Crystal, Space group, Theory, Enthalpy of mixing ΔH_mix from the Ibam end members Cs2CdTe2 and Cs2HgTe2 [meV atom⁻¹]
Cs4CdHgTe4, I222, DFT (r2SCAN), 0.691